First-principles data

Crystal; Symmetry; Theory; Result
CaNiAu; Imma; DFT-r2SCAN; "hyperbolic window width 0.00 eV; mean imaginary part of the interband dielectric function from 800 to 2500 nm 48"
TiIrPdAl; I-4m2; DFT-r2SCAN; "per-atom electron population of the occupied Al(3p) states 2.4; occupied Al 3p band centre relative to EF -4.02 eV"
BaPt4Au8; I4/mmm; DFT-r2SCAN; "unscreened Drude ħω_p 4.37 eV; minimum unscreened plasma energy over polarizations 4.22 eV; plasmonic FOM (−Re ε/Im ε) at 633 nm 0.25; solar-weighted absorptance of an optically thick sample 40 %; luminous transmittance of a 10 nm thick film 31 %; hyperbolic window width 0.00 eV"
Sr8Co8O23; Fmm2; r2SCAN+U; enthalpy of formation -1.9 eV per atom
Cu3Co4O12; Im-3; r2SCAN+U; "shortest Cu–O bond length 1.81 Å; shortest Co–O bond length 1.87 Å"
TaNb2Fe; I4/mmm; DFT-r2SCAN; "Vzz at the Ta nucleus 5.66 ×10²¹ V/m²; EFG asymmetry (Ta) 0.00; abs(CQ) for Ta 434 MHz; max. NQR freq. (Ta) 93.0 MHz; Vzz at the Fe nucleus -3.88 ×10²¹ V/m²; EFG asymmetry (Fe) 0.00"
Zr2Ni6Zn; P-3m1; DFT-r2SCAN; "shortest Ni–Zn bond length 2.35 Å; shortest Zr–Ni bond length 2.68 Å"
Nb2VAuN; P4/mmm; DFT-r2SCAN; mean atomic volume 14 Å³ per atom
DyTaO4; P2/c; DFT-r2SCAN; "effective mass of electrons at an angle of 37° to the crystallographic c axis 1.3 m₀; conduction-band effective mass 37° off the bc-plane normal 2.4 m₀; me* along b 2.6 m₀"
FrOsF6; R-3m; DFT-r2SCAN; "Vzz at the Fr nucleus 7.84 ×10²¹ V/m²; EFG asymmetry (Fr) 0.00; Vzz at the F nucleus 13.7 ×10²¹ V/m²; EFG asymmetry (F) 0.06"
ZnNiScO4; C2/c; r2SCAN+U; separation of the two highest valence bands in the VBM spin channel 0.50 eV
CsRbInBr3; Cmmm; r2SCAN+rVV10; electron effective mass 0.79 m₀
Co8IrS8; Fm-3m; DFT-r2SCAN; largest spin magnetic moment in an atom-centered sphere 0.43 μB
Nb5IrPt4; P4/mmm; DFT-r2SCAN; "hyperbolic window width 0.00 eV; mean imaginary part of the interband dielectric function from 800 to 2500 nm 35"
Zn4MnTe5; Cm; r2SCAN+rVV10; calculated E_gap 1.9 eV
BaEuZn2O2Se2; P3m1; DFT-r2SCAN; "per-atom electron population of the occupied Ba(5p) states 5.8; occupied Ba 5p band centre relative to EF -14.05 eV; per-atom electron population of the occupied Eu(5d) states 1.0; occupied Eu 5d band centre relative to EF -5.10 eV; per-atom electron population of the occupied Eu(4f) states 6.9; occupied Eu 4f band centre relative to EF -0.23 eV"